GGA-PBEsol gives orthorhombic Bi2Te3 (Fdd2) (remark: doubtful: the gap is so narrow that the bands may be inverted) a mean electron effective mass of 0.15 electron masses. Experiment gives Bi2Te3 (tetradymite, R-3m) an electron mass of 0.58 m_e (density-of-states). r²SCAN gives orthorhombic HfLuNO2 (Imma) (at p = 2.5 GPa) a mean electron effective mass of 0.44 electron masses. TASK gives tetragonal Hf3Sr4O10 (I4/mmm) a mean electron effective mass of 0.53 electron masses. r²SCAN gives cubic FeBa2H6 (Fm-3m) (remark: doubtful) a mean electron effective mass of 1.25 electron masses. r2SCAN+D3(BJ) predicts that monoclinic C18H10Cl2N2 (P2_1/c) (remark: doubtful) has a mean electron effective mass of 3.67 electron masses. HSE06+D3 predicts that monoclinic C34H16 (P2_1/c) (-2.25% biaxial strain in (001), no Poisson relaxation) has a mean electron effective mass of 1.14 electron masses. PBEsol+D3 gives MgGeP2 (I-42d) (+3% biaxial strain in the (001) plane, other dimensions held) a mean electron effective mass of 0.37 electron masses. r²SCAN gives Al6MoO12 (R-3) (remark: doubtful) a mean electron effective mass of 6.66 electron masses. GGA-PBEsol gives CdInBr3 (Pnma) (remark: doubtful) a mean electron effective mass of 0.71 electron masses. DFT-LDA predicts that triclinic Sc4SrBaO8 (P1) has a mean electron effective mass of 0.52 electron masses. r²SCAN gives Ag2Bi2ZrO4Se2 (I4/mmm) (+0.75% biaxial strain in the (001) plane) a mean electron effective mass of 0.24 electron masses. HSE06+D3 gives triclinic C6H12Te2 (P-1) a mean electron effective mass of 1.80 electron masses. GGA-PBEsol gives orthorhombic Rb2KCs3O6 (Imm2) (under biaxial strain of -1.2% in the (001) plane) a mean electron effective mass of 0.60 electron masses. SCAN+rVV10 predicts that monoclinic Sr6TeS4Se (C2/m) (remark: doubtful) has a mean electron effective mass of 0.41 electron masses. GGA-PBEsol predicts that CuMgAlSe3 (Cm) has a mean electron effective mass of 0.13 electron masses. GGA-PBEsol gives rhombohedral HfCdF6 (R-3) a mean electron effective mass of 0.62 electron masses.